Computed values

## Li2CuFeO4 (space group I-4m2)
r2SCAN results
maximum local magnetic moment: 3.78 Bohr magnetons
spontaneous magnetization: 0.00 T
energy advantage of parallel spin alignment over the best alternative arrangement: -86 meV per magnetic atom

## Na2TeI6 (space group R-3)
r2SCAN+rVV10 results
density ρ: 4.51 g/cm³
formation energy with respect to competing phases: -5 meV/atom
cohesive energy per atom: 2.23 eV/atom

## CsKPt3Se4 (space group Fdd2)
HSE06 results
calculated smallest direct gap: 2.29 eV

## Fr2PdBr2Cl2 (space group I4/mmm)
r2SCAN+rVV10 results
maximum local magnetic moment: 0.84 Bohr magnetons
spontaneous magnetization: 0.00 T
energy advantage of parallel spin alignment over the best alternative arrangement: -86 meV per magnetic atom